Simulation summary

Formula & Space group & Theory & Remark & Bulk bandgap retention at the surface with a semilocal functional [%] \\
\hline
InGaS3 & P61 & derived from a search for surface states (r2SCAN+rVV10) & may differ on a face or cut of like energy & 90 \\
rhombohedral ZnIn$_2$SnO$_6$ & No. 146 & derived from a search for surface states (r2SCAN) & may differ on a face or cut of like energy; a learned potential puts a cut that couldn't be used 0.25 J/m² lower & 67 \\